DFT results

When a free-standing (011) film of 8 cation layers cut from monoclinic (P21/c) Hf0.5Zr0.5O2 (Hf and Zr in alternate planes, with 1 × (3 O replaced by 2 N) on each face per 38 Å² cell) is calculated with r2SCAN+rVV10 (remark: not checked against measurements), the ECoN in cation layer 1 (numbered from the side with the higher vacuum level) is 4.6, the ECoN in cation layer 2 (numbered from the side with the higher vacuum level) is 6.1, the ECoN in cation layer 3 (numbered from the side with the higher vacuum level) is 6.8, the ECoN in cation layer 4 (numbered from the side with the higher vacuum level) is 6.7, the ECoN in cation layer 5 (numbered from the side with the higher vacuum level) is 6.7 and the ECoN in cation layer 6 (numbered from the side with the higher vacuum level) is 6.8.